DFT results

r2SCAN gives the Mn-Co-Ir compound Mn<sub>3</sub>CoIr<sub>4</sub> [P-3m1] a maximum magnetic moment on an individual atom of 3.53 Bohr magnetons, a J<sub>s</sub> of 0.00 T, a modulus of the electron spin polarization P(E<sub>F</sub>) of 0.00 % and an energy change from FM to the most stable non-FM ordering of -237 meV per magnetic atom.
HSE06 gives the aluminum tungsten nitride Al<sub>2</sub>W<sub>3</sub>N<sub>6</sub> [P6<sub>3</sub>/mcm] a calculated E<sub>g</sub> of 0.89 eV.
r²SCAN+rVV10 gives the magnesium palladium phosphide MgPd<sub>5</sub>P<sub>4</sub> [Pmm2] a cell volume per atom of 15.6 Å^3/atom.
r2SCAN gives the tantalum cobalt boride TaCo<sub>3</sub>B<sub>2</sub> [R-3m] an enthalpy of formation of -0.40 eV per atom.